Computed values

When ZrHfN in No. 65 (uniaxial strain ε = +1% along [010]) is calculated with DFT-r2SCAN, the a-axis length is 7.510 Å, the lattice parameter b is 7.744 Å, the unit-cell parameter c is 3.269 Å, the theoretical density is 9.914 g/cc, the mean nearest-neighbour (NN) spacing is 2.244 Å and the minimum first-shell distance around N is 2.226 Å.
We ran revPBE on a sheet of Re2S3Se (on the lattice of W2S3Se) and found that its D(E) averaged from about 0.2 eV below to about 0.2 eV above EF is 0.356 states/eV per atom.